Computed values

[PET-MAD-S 1.6 (machine-learned potential)] Zn2Zr5C3 in R-3m: polycrystalline shear modulus in the Voigt-Reuss-Hill approximation = 70.84 GPa, modulus of elasticity (Hill average) = 178.8 GPa, C11 = 268.4 GPa, C12 = 73.64 GPa, C13 = 58.90 GPa, C33 = 214.7 GPa
[DFT-HSE06] Al2Ba3O6 in I4/mmm: calculated band gap = 3.07 eV
[DFT-HSE06] AgLi3H4Se4 in P2: enthalpy of formation = -0.57 eV atom⁻¹
[DFT-PBEsol] Hg4ZnSe2Te3 in I-4m2, -1% isotropic strain within the (001) plane: strain energy per atom = 0.890 meV per atom, mean in-plane normal stress in the tension-positive convention = -0.450 GPa
[r2SCAN+SOC] CoTe in I4/m: calculated band gap = 0.00 eV
[DFT-r2SCAN] Pt4Sr3BaTe4 in C2/m, +0.5% [010] uniaxial strain: a-axis length = 19.39 Å, b lattice parameter = 4.644 Å, unit-cell edge length c = 7.974 Å, density = 8.578 g/cm^3, mean nearest-neighbour distance = 2.915 Å, shortest Ba–neighbor distance in the first coordination shell = 3.482 Å
[DFT-r2SCAN] Al5Cu2 in I4/mmm: density of states within about 0.2 eV of the Fermi energy = 0.344 states/eV per atom
[DFT (LDA)] PbCdSeTe in P4/nmm (remark: doubtful: it includes the strain energy of another functional's geometry): enthalpy of formation = -0.29 eV atom⁻¹
[DFT-r2SCAN] Mn5SeTe4 in I-4m2, AFM, alternating (110) planes: maximum atom-resolved spin moment = 4.463 μ_B, energy referenced to the solution from a ferromagnetic initial guess = -105.4 meV per Mn atom
[SCAN] AuV in P4/mmm: net magnetization = 0.00 μB/atom
[DFT-PBEsol] BiBaF6 in R-3m: density of states within about 0.2 eV of the Fermi energy = 0.436 states/eV per atom
[DFT-r2SCAN] Zn2Cu2Sr3As4 in P-3m1, +1.2% isotropic strain within the (0001) plane: a-axis length = 4.290 Å, unit-cell edge length c = 15.72 Å, density = 5.438 g/cm^3, mean nearest-neighbour distance = 2.708 Å, shortest Zn–neighbor distance in the first coordination shell = 2.575 Å, longest Zn–neighbour distance in the first coordination sphere = 2.579 Å